DFT results

Compound & Space group & System & Theory & Result \\
\hline
Sc$_2$GeO$_5$ & #15 & +2% uniaxial deformation along [010], cell otherwise fixed & rigid-ion Morse (force field) & total energy per atom referenced to zero strain 3.747 meV/atom; uniaxial stress σ (positive in tension) 4.625 GPa \\
W$_2$Ta$_5$ & #12 & ε$_{biax}$ = -1% in the (001) plane & EAM (force field) & total energy per atom referenced to zero strain 3.334 meV/atom; mean biaxial stress (tension positive) -3.089 GPa \\
CuPt$_7$ & #225 & [111] axis strained uniaxially by +1% & GFN1-xTB (tight binding) & total energy per atom referenced to zero strain 0.148 meV/atom; uniaxial stress σ (positive in tension) 0.385 GPa \\
ZrCu & #8 & [001] axis strained uniaxially by -1.5% & MEAM (force field) & total energy per atom referenced to zero strain 1.856 meV/atom; uniaxial stress σ (positive in tension) -2.298 GPa \\
C6H2F4O2 & P21/c & +3% biaxial strain in the (010) plane & PET-MAD-S 1.6+D3(BJ) (machine-learned potential) & total energy per atom referenced to zero strain 1.929 meV/atom; mean biaxial stress (tension positive) 0.894 GPa \\
PtFeBaP$_2$ & #22 & -4.5% uniaxial deformation along [110], cell otherwise fixed & CHGNet 0.3.0 (machine-learned potential) & total energy per atom referenced to zero strain 11.21 meV/atom; uniaxial stress σ (positive in tension) -4.371 GPa \\
MgCd2Hg2Te5 & I-4m2 & -1% uniaxial strain along [001] & GGA-PBEsol & total energy per atom referenced to zero strain 0.236 meV/atom; uniaxial stress σ (positive in tension) -0.212 GPa \\
Pd$_5$Co$_3$ & #123 & ε$_{biax}$ = +1.5% in the (001) plane & PET-OMat-S (machine-learned potential) & total energy per atom referenced to zero strain 3.729 meV/atom; mean biaxial stress (tension positive) 2.792 GPa \\
C7H6ClN3O4S2 & P1 & +1.5% biaxial strain in the (001) plane, other dimensions held & r2SCAN+D3(BJ) & total energy per atom referenced to zero strain 0.452 meV/atom; mean biaxial stress (tension positive) 0.527 GPa \\
Mg2Cu3Si-type Co$_3$Mn$_2$Ge & - & ε$_{biax}$ = -1% in the (11$\bar{2}$0) plane & PET-OMat-S (machine-learned potential) & total energy per atom referenced to zero strain 1.502 meV/atom; mean biaxial stress (tension positive) -1.986 GPa \\
L21 InNi$_2$U & - & ε$_{biax}$ = +3.6% in the (001) plane & SevenNet-l3i5 (machine-learned potential) & total energy per atom referenced to zero strain 23.09 meV/atom; mean biaxial stress (tension positive) 5.964 GPa \\
calcium ferrite-type CaAl2O4 & Pnma & +3% biaxial strain in the (001) plane, other dimensions held & PET-OMat-S (machine-learned potential) & total energy per atom referenced to zero strain 21.68 meV/atom; mean biaxial stress (tension positive) 11.04 GPa \\